Computed values

monoclinic In6GaAs2PSb4 (Cm) by DFT-r2SCAN → enthalpy of mixing ΔH_mix from the Cm end members In6GaAs3Sb4 and In6GaP3Sb4 -1.621 meV atom⁻¹